* Al₂NP [Pmm2, #25]: optB86b-vdW cell volume per atom 14.7 A^3/atom
* NiSi₂ [P4/mmm, #123]: DFT-r2SCAN formation enthalpy -0.14 eV atom⁻¹ [experiment: NiSi2 (CaF2 type, Fm-3m): formation enthalpy = -20.7 kcal/mol]
* MgBePH [P3m1, #156]: DFT-HSE06 lowest optical phonon frequency at Γ (imaginary shown as negative) 166.8 cm⁻¹
* Ba3V2O8 [R-3m], +1.5% uniaxial strain along [1-100]: DFT-r2SCAN a 5.847 Å, c 21.28 Å, ρ 5.127 g/cc, mean distance to the closest neighbouring atom 1.928 Å, min. Ba–1NN distance 2.608 Å, largest Ba–ligand distance in the first coordination shell 2.990 Å [experiment: unstrained Ba3V2O8 (Sr3(PO4)2 type, R-3m): a = 5.762, c = 21.29 Å (single crystal, X-ray diffraction); unstrained Ba3V2O8 (hexagonal, R-3m): density = 5.14 g/cm³ (298 K)]